{"formula": "[Ge(C6H4NO2)(OH)3(H2O)] species in an aqueous medium", "case": "octahedral, singlet, ligand bound by 1 carboxyl O and 1 ring N; ligand, in any protonation state: picolinate", "xc": "B3LYP-D4/C-PCM with 12 explicit outer waters", "mean bond length from Ge to the ligand's carboxyl O [Å]": 1.978, "mean bond length from Ge to the ligand's ring N [Å]": 2.057, "mean bond length from Ge to hydroxide [Å]": 1.845, "mean bond length from Ge to water [Å]": 2.037, "number of hydrogen bonds donated to the outer waters": 3, "number of hydrogen bonds accepted from the outer waters": 5}